Computed values

RaAu2Si2 in I4/mmm; DFT-r2SCAN; net magnetic moment: 0.00 μB/atom
Na2PdS2 in Cmc21, No. 36; DFT-r2SCAN; volume: 19.9 Å³/atom
FeMgMo2O8 in C2/m, No. 12; DFT-HSE06; band gap by HSE06: 2.95 eV
ClNSr2 in R-3m, No. 166; r2SCAN+rVV10; formation energy: -1.75 eV/atom
O10Ra2RbTa3 in Amm2, No. 38; DFT-HSE06; calculated least direct gap: 3.84 eV; calculated band gap with spin-orbit coupling: 3.38 eV; density: 8.64 g/cm³; energy above competing phases: 37 meV/atom
Mn2O3(OH) in P21/m; r2SCAN+U; density: 4.41 g/cm³; energy above competing phases: 19 meV/atom
VWC in P3m1; DFT-r2SCAN; volume: 11.6 Å³/atom
F3InV in R-3, No. 148, start: HSE06; spin-polarised G₀W₀@HSE06 (with PBE+U's spin-orbit coupling added); band gap by G0W0 from HSE06 with spin-orbit coupling: 3.03 eV; splitting of the conduction edge between the spins by G0W0 from HSE06 with spin-orbit coupling: 0.00 eV